Computed values

Task: estimate the BEEF-vdW result for the indium manganese iodide InMnI3 in C2/m, #12 (remark: not the ground state).
Answer: largest local magnetic moment (spin contribution) 4.278 μB

Q: What does MVS give for Ge substituting for B (site 1 of 2) in YAB (YAl3B4O12) in R32 (1 in 8) (remark: doubtful: differences from other cells or methods may come from unequal k-meshes, smearings or other settings)?
A: The largest local magnetic moment (spin contribution) is 0.365 μB.

Q: What does r²SCAN+rVV10 give for Ca3Mn2O7 in Cmc21 (remark: not the ground state)?
A: The largest local magnetic moment (spin contribution) is 2.583 μB.

Task: estimate the r²SCAN+rVV10 result for chlorine substituting for oxygen (site 1 of 2) in sodium calcium tantalum oxide Na3Ca2TaO6 in Fddd, #70 (on 1 of 12 sublattice sites) (remark: doubtful: differences from other cells or methods may come from unequal k-meshes, smearings or other settings).
Answer: largest local magnetic moment (spin contribution) 0.420 μB

Q: What does GGA-PBEsol give for a (11-20) slab of cesium sodium manganese hydride Cs2NaMnH6 in P-3m1, #164 (12.4 Å thick film)?
A: The largest local magnetic moment (spin contribution) is 1.785 μB.

Task: estimate the r²SCAN result for the magnesium vanadium oxide MgVO2 in I41/amd, #141.
Answer: largest local magnetic moment (spin contribution) 2.298 μB

Task: estimate the optB86b-vdW result for a (110) slab of ScHfRhCo intermetallic in F-43m, #216 (6.7 Å thick film).
Answer: largest local magnetic moment (spin contribution) 0.000 μB

Task: estimate the HSEsol result for double perovskite NiMnIn2O6(010) (10.6 Å thick film).
Answer: largest local magnetic moment (spin contribution) 2.823 μB